First-principles data

We ran DFT-r2SCAN on LaPaN2Te (I4mm) and found that its calculated band gap is 1.47 eV. We ran DFT-r2SCAN on CeIr5 (P6/mmm) and found that its 5d-projected electron count per Ce site in the occupied bands is 2.4, its mean energy of the filled cerium 5d states measured from the Fermi level is -2.98 eV, its 4f-projected electron count per Ce site in the occupied bands is 1.1, its mean energy of the filled cerium 4f states measured from the Fermi level is -0.72 eV, its 5d-projected electron count per Ir site in the occupied bands is 7.8 and its mean energy of the filled iridium 5d states measured from the Fermi level is -3.12 eV. We ran DFT-r2SCAN on ScTa2Ir9 (P4/mmm) and found that its interband ε_2 averaged over 800–2500 nm is 31. We ran DFT-r2SCAN on Ca3Cu8Ga3 (C2/m) and found that its minimum Cu–Ga interatomic distance is 2.44 Å, its closest Cu–Cu contact distance is 2.47 Å and its minimum Ca–Cu interatomic distance is 2.87 Å. We ran DFT-r2SCAN on ScZr3Co8 (R3m) and found that its C11 is 272 GPa, its C12 is 109 GPa, its C13 is 96.2 GPa, its C33 is 283 GPa, its C44 is 66.0 GPa and its C14 is -19.3 GPa. We ran r2SCAN+rVV10 on the 119Sn nuclear gamma resonance (NGR) spectrum of MgSn4As5 (P3m1) and found that its mean IS (vs. CaSnO3 or SnO2) is 2.28 mm/s. We ran DFT-HSE06 on C11H13BrO2Se (Cc) and found that its calculated smallest direct band-gap energy E_g,dir is 3.84 eV and its calculated fundamental gap including spin–orbit effects is 3.78 eV. We ran DFT-r2SCAN on Y3RhIr2ZnIn2 (Amm2) and found that its calculated band gap is 0.00 eV. We ran r2SCAN+rVV10 on AsP5 (Cm) and found that its average electron effective mass is 0.38 m_e. We ran r2SCAN+U on RbPuCl5 (C2/c) and found that its modulus of the Pu atomic spin moment with SO coupling is 3.65 Bohr magnetons and its total spin magnetization with SOC is 3.85 μB per formula unit. We ran DFT-r2SCAN on Ta4W3Al (Pmmm) and found that its 5d-projected electron count per Ta site in the occupied bands is 4.0, its mean energy of the filled tantalum 5d states measured from the Fermi level is -2.29 eV, its 5d-projected electron count per W site in the occupied bands is 5.0, its mean energy of the filled tungsten 5d states measured from the Fermi level is -2.11 eV, its 3p-projected electron count per Al site in the occupied bands is 2.4 and its mean energy of the filled aluminum 3p states measured from the Fermi level is -3.18 eV. We ran DFT-r2SCAN on CrFe6Al5 (Cmmm) and found that its average QTAIM charge of Cr is 0.43 e, its average QTAIM charge of Fe is -1.28 e and its average QTAIM charge of Al is 1.45 e. When Tl3Re2NBr10 (I4/mmm) is calculated with r2SCAN+rVV10, the average atomic basin volume of thallium from Bader analysis is 30.7 Å^3, the average atomic basin volume of rhenium from Bader analysis is 13.8 Å^3, the average atomic basin volume of nitrogen from Bader analysis is 13.9 Å^3 and the average atomic basin volume of bromine from Bader analysis is 33.2 Å^3. We ran r2SCAN+rVV10 on Sn2O(C4O4)·H2O (C2/m) and found that its average atomic basin volume of tin from Bader analysis is 23.3 Å^3, its average atomic basin volume of hydrogen from Bader analysis is 1.6 Å^3, its average atomic basin volume of carbon from Bader analysis is 7.1 Å^3 and its average atomic basin volume of oxygen from Bader analysis is 15.5 Å^3. We ran DFT-r2SCAN on CaCo4Sn12 (Im-3) and found that its 3d-projected electron count per Co site in the occupied bands is 8.0, its mean energy of the filled cobalt 3d states measured from the Fermi level is -1.61 eV, its 5s-projected electron count per Sn site in the occupied bands is 1.6, its mean energy of the filled tin 5s states measured from the Fermi level is -6.94 eV, its 5p-projected electron count per Sn site in the occupied bands is 2.6 and its mean energy of the filled tin 5p states measured from the Fermi level is -2.82 eV. When Sr2MgZn3Si4 (P-4m2) is calculated with DFT-r2SCAN, the formation enthalpy is -0.32 eV atom⁻¹.